Simulation summary

1. zinc-blende HgSe [F-43m], -1.5% uniaxial strain along [111], other dimensions held: r2SCAN total energy per atom referenced to zero strain 1.601 meV per atom, uniaxial stress (+ tensile, − compressive) -1.173 GPa
2. tetragonal platinous sulfide, under +0.75% shear between [110] and [001]: BEEF-vdW total energy per atom referenced to zero strain 0.093 meV per atom, shear stress 0.198 GPa
3. Sr3Ti2SnO9 [P-3m1], -3.6% axial strain along [11-20] at fixed cross-section: rigid-ion Morse (force field) total energy per atom referenced to zero strain 16.43 meV per atom, uniaxial stress (+ tensile, − compressive) -12.19 GPa
4. Y2C3N6 [C2/m], under biaxial strain of -1.2% in the (001) plane: PET-OMat-S (machine-learned potential) total energy per atom referenced to zero strain 1.858 meV per atom, average in-plane normal stress (+ tensile, − compressive) -1.960 GPa
5. TaAsO5 [P4/nmm], -1.2% strain applied along the [110] axis: r²SCAN+rVV10 total energy per atom referenced to zero strain 0.905 meV per atom, uniaxial stress (+ tensile, − compressive) -1.892 GPa
6. ordered AlSb0.6As0.4 [Cm], under biaxial strain of +1.5% in the (001) plane: r2SCAN total energy per atom referenced to zero strain 4.186 meV per atom, average in-plane normal stress (+ tensile, − compressive) 1.651 GPa
7. La2NbAsO8 [I-4m2], +2% biaxial strain in the (100) plane: r2SCAN total energy per atom referenced to zero strain 10.07 meV per atom, average in-plane normal stress (+ tensile, − compressive) 4.888 GPa
8. CaMgZn2Al [I-4m2], under biaxial strain of -1.5% in the (001) plane: SOGGA (remark: doubtful) total energy per atom referenced to zero strain 2.727 meV per atom
9. CsNO3 [Pmmn], -1% biaxial strain in the (100) plane: PBEsol total energy per atom referenced to zero strain 0.556 meV per atom, average in-plane normal stress (+ tensile, − compressive) -0.531 GPa
10. γ-TaNO, under biaxial strain of +2.4% in the (100) plane: PBEsol total energy per atom referenced to zero strain 16.87 meV per atom, average in-plane normal stress (+ tensile, − compressive) 8.370 GPa
11. ordered Ge0.25Si0.75 [R-3], +1% axial strain along [0001] at fixed cross-section: PET-OMAD-S (machine-learned potential) total energy per atom referenced to zero strain 0.697 meV per atom, uniaxial stress (+ tensile, − compressive) 1.213 GPa
12. SiO2 (silicon(IV) oxide) [I-42d], +2% strain applied along the [110] axis: PBEsol total energy per atom referenced to zero strain 0.904 meV per atom, uniaxial stress (+ tensile, − compressive) 0.954 GPa
13. Ga2S2Se [Cc], under biaxial strain of -3% in the (001) plane: rSCAN total energy per atom referenced to zero strain 11.74 meV per atom, average in-plane normal stress (+ tensile, − compressive) -2.731 GPa
14. ordered In0.5Ga0.5S0.5Se0.5 [P3m1], +1.5% (0001) biaxial strain, out-of-plane dimension fixed: r²SCAN+D3(BJ) total energy per atom referenced to zero strain 3.689 meV per atom, average in-plane normal stress (+ tensile, − compressive) 1.452 GPa
15. ordered PbS0.5Se0.25Te0.25 [P4mm], +4.5% strain applied along the [100] axis: PET-OMAD-S (machine-learned potential) total energy per atom referenced to zero strain 6.640 meV per atom, uniaxial stress (+ tensile, − compressive) 1.688 GPa
16. ordered Sn0.125Ge0.25Si0.625 [P-42m], +2% axial strain along [001] at fixed cross-section: PBEsol total energy per atom referenced to zero strain 3.459 meV per atom, uniaxial stress (+ tensile, − compressive) 2.546 GPa